When La4Ni2N in C2/m, No. 12 is calculated with DFT-r2SCAN, the Re ε_r at 633 nm wavelength is 0.27 and the imaginary permittivity ε″ at 633 nm is 17. We ran DFT-r2SCAN on Mg2NiSn2 in I41/amd, No. 141 and found that its Re ε_r at 633 nm wavelength is -11 and its imaginary permittivity ε″ at 633 nm is 13. We ran DFT-r2SCAN on Ca3Au4Bi in R-3m, No. 166 and found that its Re ε_r at 633 nm wavelength is -4.0 and its imaginary permittivity ε″ at 633 nm is 22. We ran DFT-r2SCAN on Ti2FeGa2 in I41/amd, No. 141 and found that its Re ε_r at 633 nm wavelength is 2.5 and its imaginary permittivity ε″ at 633 nm is 30. When Mg3GaN in Pm-3m, No. 221 is calculated with DFT-r2SCAN, the Re ε_r at 633 nm wavelength is -12 and the imaginary permittivity ε″ at 633 nm is 5.8. When Mg8Ir2In in Cm, No. 8 is calculated with DFT-r2SCAN, the Re ε_r at 633 nm wavelength is -8.4 and the imaginary permittivity ε″ at 633 nm is 18. When 1T-CoTe2 is calculated with r²SCAN+rVV10, the Re ε_r at 633 nm wavelength is 2.1 and the imaginary permittivity ε″ at 633 nm is 21. When Ca2Ni6BP in R-3m, No. 166 is calculated with DFT-r2SCAN, the Re ε_r at 633 nm wavelength is -4.8 and the imaginary permittivity ε″ at 633 nm is 14. When SrRh6Ga12 in R-3m, No. 166 is calculated with DFT-r2SCAN, the Re ε_r at 633 nm wavelength is -0.37 and the imaginary permittivity ε″ at 633 nm is 20. We ran DFT-r2SCAN on BaAg2BS4 in I-42m, No. 121 and found that its Re ε_r at 633 nm wavelength is 2.7 and its imaginary permittivity ε″ at 633 nm is 1.5. We ran DFT-r2SCAN on Ti2NbMo2 in R-3m, No. 166 and found that its Re ε_r at 633 nm wavelength is -1.2 and its imaginary permittivity ε″ at 633 nm is 25. When Cu4Au3Al in P4/mmm, No. 123 is calculated with DFT-r2SCAN, the Re ε_r at 633 nm wavelength is -16 and the imaginary permittivity ε″ at 633 nm is 10. When ZrHg2In in P4/mmm, No. 123 is calculated with DFT-r2SCAN, the Re ε_r at 633 nm wavelength is 2.8 and the imaginary permittivity ε″ at 633 nm is 39. We ran DFT-r2SCAN on SrCu6Zn6 in Immm, No. 71 and found that its Re ε_r at 633 nm wavelength is -18 and its imaginary permittivity ε″ at 633 nm is 10. We ran DFT-r2SCAN on Y2Ni4AuGe3 in P-4m2, No. 115 and found that its Re ε_r at 633 nm wavelength is -3.3 and its imaginary permittivity ε″ at 633 nm is 18. When Sn3SbTe2 in I4mm, No. 107 is calculated with r²SCAN+rVV10, the Re ε_r at 633 nm wavelength is -25 and the imaginary permittivity ε″ at 633 nm is 33. We ran DFT-r2SCAN on CaPt2GaAl in I-4m2, No. 119 and found that its Re ε_r at 633 nm wavelength is -15 and its imaginary permittivity ε″ at 633 nm is 13. When Ag2SbSeS2 in Cmc21, No. 36 is calculated with r²SCAN+rVV10, the Re ε_r at 633 nm wavelength is 8.6 and the imaginary permittivity ε″ at 633 nm is 2.5. We ran DFT-r2SCAN on SrAuSi in P213, No. 198 and found that its Re ε_r at 633 nm wavelength is 0.60 and its imaginary permittivity ε″ at 633 nm is 13. We ran DFT-r2SCAN on Ga12Al6Ge in R-3 and found that its Re ε_r at 633 nm wavelength is -34 and its imaginary permittivity ε″ at 633 nm is 25. When Hg in P6/mmm, No. 191 is calculated with DFT-r2SCAN, the Re ε_r at 633 nm wavelength is 9.5 and the imaginary permittivity ε″ at 633 nm is 25. We ran DFT-r2SCAN on FeAgAl2 in P4/mmm, No. 123 and found that its Re ε_r at 633 nm wavelength is -2.1 and its imaginary permittivity ε″ at 633 nm is 16. When Ag4ZnGa5 in C2/m, No. 12 is calculated with DFT-r2SCAN, the Re ε_r at 633 nm wavelength is -25 and the imaginary permittivity ε″ at 633 nm is 20. When SrYCuSi3 in Fmmm, No. 69 is calculated with DFT-r2SCAN, the Re ε_r at 633 nm wavelength is 7.1 and the imaginary permittivity ε″ at 633 nm is 16.